rearranged form of bare monoclinic HfO2(001), then modified (added HCl: 2.8 per nm²), recoil ejection of HfCl from the surface, kick along the outward normal to the group HfCl as a whole, which has 5 Hf-O bonds to the surface and whose Hf lies 2.05 Å below the highest atom, 1.06 nm² cell at 0 K, one trajectory after a recoil of 17.85 eV, the departing fragment being the kicked atoms with any ligands that hung on them, less any that have broken away by r²SCAN molecular dynamics → rise of the departing fragment (at 13.3 fs) 0.52 Å, rise of the departing fragment (at 26.8 fs) 1.03 Å, rise of the departing fragment (at 41.8 fs) 1.54 Å, rise of the departing fragment (at 56.8 fs) 2.02 Å, rise of the departing fragment (at 74.8 fs) 2.52 Å, rise of the departing fragment (at 95.8 fs) 3.02 Å
amorphous SiO2 bearing OH, reconstructed and then loaded with 2.8 HF per square nanometre, recoil ejection of SiF2 from the surface, kick along the outward normal to the group SiF2 as a whole, which has 2 Si-O bonds to the surface and whose Si lies 3.09 Å below the highest atom, 1.45 nm² cell at 0 K, one trajectory after a recoil of 20.83 eV, the departing fragment being the kicked atoms with any ligands that hung on them, less any that have broken away by r²SCAN molecular dynamics (remark: a learned potential made the glass) → rise of the departing fragment (at 105.17 fs) 3.50 Å
H/W(110) at a coverage of 7.1 atoms/nm², recoil ejection of WH from the surface, kick along the outward normal to the group WH as a whole with ligands that it shared with its neighbours, which has 10 W-W, 2 W-H and 2 H-W bonds to the surface and whose W lies 1.07 Å below the highest atom, 0.85 nm² cell at 0 K, one trajectory after a recoil of 11.43 eV, the departing fragment being the kicked atoms with any ligands that hung on them, less any that have broken away by r²SCAN molecular dynamics → rise of the departing fragment (at 16.19 fs) 0.54 Å, rise of the departing fragment (at 31.59 fs) 1.02 Å, rise of the departing fragment (at 50.23 fs) 1.53 Å, rise of the departing fragment (at 71.83 fs) 2.05 Å, rise of the departing fragment (at 95.65 fs) 2.51 Å, rise of the departing fragment (at 127.57 fs) 3.01 Å
amorphous Al2O3 bearing OH, reconstructed and then loaded with 7.2 HF per square nanometre, recoil ejection of AlF2 from the surface, kick along the outward normal to the group AlF2 as a whole, which has 1 Al-O and 2 Al-F bonds to the surface and whose Al lies 1.99 Å below the highest atom, 1.11 nm² cell at 0 K, one trajectory after a recoil of 11.28 eV, the departing fragment being the kicked atoms with any ligands that hung on them, less any that have broken away by r²SCAN molecular dynamics (remark: may be off, as the trajectory didn't conserve energy well; a learned potential made the glass) → rise of the departing fragment (at 10.3 fs) 0.58 Å, rise of the departing fragment (at 19.3 fs) 1.03 Å, rise of the departing fragment (at 31.3 fs) 1.53 Å, rise of the departing fragment (at 46.3 fs) 2.04 Å, rise of the departing fragment (at 62.8 fs) 2.50 Å, rise of the departing fragment (at 82.3 fs) 3.01 Å